Calculated properties

Crystal; Functional; Result
rhombohedral ZrCl2(0001)/spinel ZnCr2O4(111) interface; r2SCAN+rVV10 with HSE06 band edges; "valence band offset (ZrCl2 relative to ZnCr2O4) 2.39 eV; conduction band offset (ZrCl2 relative to ZnCr2O4) -0.50 eV"
monoclinic BeP2(11-1)/rhombohedral KLaO2(0001) interface; r2SCAN+rVV10 with HSE06 band edges; "valence band offset (BeP2 relative to KLaO2) -0.67 eV; conduction band offset (BeP2 relative to KLaO2) -4.25 eV"